Simulation summary

compound	symmetry	functional	density of states N(E) averaged over approximately EF ± 0.2 eV [states/eV per atom]
intermetallic HfTiAg	P4/nmm, #129	LAK	0.909